TaSi (space group P6_3/mmc, No. 194), (0001) surface, 19.7 Å film
functional: GGA-PBEsol
remark: doubtful: it includes the strain energy of another functional's geometry
surface energy: 1.3 J/m2

ordered Si0.5Ge0.5 (space group Pmma, No. 51), (001) surface, 22.0 Å film, hydrogen-capped
functional: HSE06@PBE
E_vac − E_CBM: 3.6 eV

MgCd3Se2Te2 (space group P3m1, No. 156), (11-20) surface, 6.8 Å film
functional: GGA-PBE
average nearest-neighbor distance: 2.671 Å
film thickness measured between the outermost atomic centers: 5.118 Å
shortest interatomic distance: 2.520 Å

1T-TiSe2 (space group P-3m1), neutral Se vacancy, 27-atom cell, Ti-rich
functional: PBE+D3(BJ)
formation energy: 0.7 eV

CoCu2 (space group C2/m, No. 12)
functional: PET-OMat-S (machine-learned potential)
incompressibility: 156 GPa

L10 PdPt (space group P4/mmm), (101) surface, 9.0 Å film
functional: LDA
work function φ: 5.8 eV

W2Mo (space group Fmmm, No. 69), (001) surface, 13.5 Å film
functional: GGA-PBE
work function φ: 4.8 eV

ordered Hf0.5Ti0.5O2 (space group I-4m2, No. 119), N-for-O substitution (next to 1 Hf and 2 Ti), 1 in 20
functional: LDA
total magnetic moment per cell: 1 Bohr magnetons
largest local spin magnetic moment μ_spin: 0.457 Bohr magnetons